| crystal | symmetry | system | method | remark | result |
|---|---|---|---|---|---|
| Tl4ZrTe4 | C2/m | neutral O interstitial (O_i), 27-atom supercell, referenced to the pure elements | OFR2 | doubtful: it includes the strain energy of another functional's geometry | formation energy E_f -2.1 eV |
| Zr4P3S | R-3m | neutral P on the S site (PS), 32-site supercell | r²SCAN | - | mean outward NN displacement Δr around the defect -0.108 Å; largest displacement of a host atom 0.110 Å |
| Ni2InGa2 | P-3m1 | (10-10) facet, 11.0-Å-thick slab | MACE-MPA-0 (machine-learned potential) | - | surface energy γ 1.2 J/m2 |
| BaZn2Bi2 | P-3m1 | Zn-site In (InZn), 1 out of 12 | r2SCAN+SOC | - | electronic DOS in a window of about ±0.4 eV centered on the Fermi energy 0.183 states/eV per atom |
| CuFeBr2I2 | C2 | - | GGA-PBEsol | not the ground state | largest local magnetic moment (spin contribution) 3.513 μ_B |
| Si4CGe3 | Pmm2 | neutral Ge vacancy (VGe) (site 1 of 2), 32-atom supercell, referenced to the pure elements | HSE | doubtful: it includes the strain energy of another functional's geometry | formation energy E_f 2.3 eV |
| YNi3Zn2 | Cmmm | - | rVV10+U | - | electronic DOS in a window of about ±0.4 eV centered on the Fermi energy 0.532 states/eV per atom |
| VSnS3Se | Ima2 | Se-site Cl (Cl_Se), 16.7% Cl-doped | r²SCAN | - | unit-cell parameter a 7.614 Å; cell parameter along the b axis 10.33 Å; length of lattice vector c 6.828 Å; mean dopant–neighbour distance over the 4 closest atoms 2.839 Å; ΔV_atom/V_atom 0.366 % |
| Hf8FeCoZn2 | I4/mmm | - | HSE | - | calculated electronic band gap 0.0 eV |
| Cs2Li2CdHgSe4 | C222 | - | r²SCAN | - | Hill shear modulus 14.42 GPa; Young's modulus E in the Hill approximation 36.08 GPa; highest zone-center phonon frequency of the computed cell 319.2 cm⁻¹; ΔH_mix relative to CsLiHgSe2 (I-4m2) and CsLiCdSe2 (I-4m2) 0.450 meV atom⁻¹; Voigt-Reuss-Hill Poisson ratio ν_VRH 0.252; polycrystalline P-wave velocity 2.884 km/s |
| Sc3Cu2Zn3 | P-62m | neutral Zn vacancy (VZn), 24-site supercell | r2SCAN+D3(BJ)-ATM | - | electronic DOS in a window of about ±0.4 eV centered on the Fermi energy 0.715 states/eV per atom |
| Hf4FeP | P4/mcc | Cl substituting for P, 1 in 4 | r²SCAN | - | ΔE_sub 1.7 eV |
| GaAl5Sb6 | R3 | neutral Sb-on-Al antisite (site 2 of 3), 48-atom cell | r²SCAN | - | mean outward NN displacement Δr around the defect 0.269 Å; largest displacement of a host atom 0.282 Å |
| Na3Ba3As2Bi | P-62m | (10-10) facet, 7.1-Å-thick slab | r²SCAN | - | surface energy γ 0.6 J/m2 |
| ScHfTi2Sb2 | I4mm | (100) surface, 3.9 Å film | GGA-PBEsol | - | electronic DOS in a window of about ±0.2 eV centered on the Fermi energy 1.853 states/eV per atom |
| WMoRhAl5 | P4/mmm | - | r2SCAN-L | - | electronic DOS in a window of about ±0.4 eV centered on the Fermi energy 0.638 states/eV per atom |
| spinel GeCu2O4 | I41/amd | Si substituting for Ge, 1 in 4 | PBEsol+DMFT | - | largest persistent d-electron local moment in the paramagnet 0.856 μ_B; largest unscreened (instantaneous) d-shell local moment 0.939 μ_B |
| Ga3AlP2As2 | Cmm2 | neutral Ga on the As site (GaAs), 32-site supercell | LDA | - | largest local magnetic moment (spin contribution) 0.009 μ_B |
| Ca2Ni3GaGe4 | P-4m2 | neutral Ni vacancy (VNi) (4-fold site), 30-atom supercell, referenced to the pure elements | PET-OMat-S (machine-learned potential) | - | formation energy E_f 0.7 eV |
| Pt4Ni3Ga | I4/mmm | (100) facet, 7.7-Å-thick slab | r²SCAN | - | electronic DOS in a window of about ±0.2 eV centered on the Fermi energy 0.708 states/eV per atom; spin polarization near the Fermi level -48.41 %; largest local magnetic moment (spin contribution) 1.133 μ_B |
| TaMo3S4Se4 | P1 | Se-site Te (TeSe) (site 3 of 4), 1 out of 8 | BEEF-vdW | doubtful: it includes the strain energy of another functional's geometry | ΔE_sub 0.6 eV |
| W3Si5C8 | Pm | - | GGA-PBEsol | - | electronic DOS in a window of about ±0.4 eV centered on the Fermi energy 0.363 states/eV per atom |
| Nb2W8Mo | C2/m | - | PET-MAD-S 1.6 (machine-learned potential) | - | compression modulus 205 GPa |
| TiSe2 | R-3m | - | N12 | - | electronic DOS in a window of about ±0.2 eV centered on the Fermi energy 0.314 states/eV per atom; average band velocity magnitude at E_F 3.581 10⁵ m/s |
| Cs2IrPdO6 | P-3m1 | neutral O vacancy (VO), 30-atom supercell, referenced to the pure elements | HSE | not the ground state; doubtful: it includes the strain energy of another functional's geometry | formation energy E_f 1.3 eV |
| LaMo2Si2C | P4/mmm | Si-site Sn (SnSi), 1 out of 8 | r²SCAN | - | electronic DOS in a window of about ±0.4 eV centered on the Fermi energy 0.483 states/eV per atom |
| Al3Ga2NP4 | P1 | - | LDA | doubtful: it includes the strain energy of another functional's geometry | heat of formation -0.6 eV per atom |
| Ca3V2O8 | C2/m | Ti substituting for V, 1 in 8 | PBEsol+U | - | M_tot per cell 1.002 μ_B; largest local magnetic moment (spin contribution) 0.527 μ_B |
| TlCoF6 | R-3 | Co-site Ir (IrCo), 1 out of 4 | r²SCAN | doubtful: the cell's symmetry or starting geometry may have kept it from a lower structure | ΔE_sub 1.1 eV |
| HfPd14Ag | P4/mmm | neutral Hf-on-Pd antisite (site 2 of 5), 32-atom cell, from the pure elements | MACE-MPA-0 (machine-learned potential) | - | formation energy E_f -3.6 eV |
| NpPd2Ge2 | I4/mmm | (100) surface, 4.1 Å film | PET-OMat-S (machine-learned potential) | - | surface energy γ 1.1 J/m2 |
| Fe8Co2Si | C2/m | (100) facet, 13.7-Å-thick slab | r²SCAN | - | net spin moment 2.3 μ_B/atom |